TlPb6BiNiSi6O21 [R3c], temperature: 200 / Boltzmann equation in r²SCAN (remark: without scattering by spins) / lattice thermal conductivity (κxx + κyy + κzz)/3 at 200 K (r2SCAN, BTE) 0.77 W m⁻¹ K⁻¹ / lowest principal lattice thermal conductivity at 200 K from the phonon Boltzmann equation with r2SCAN force constants 0.66 W m⁻¹ K⁻¹ / max-to-min anisotropy ratio of the phonon thermal conductivity at 200 K from r²SCAN BTE calculations 1.52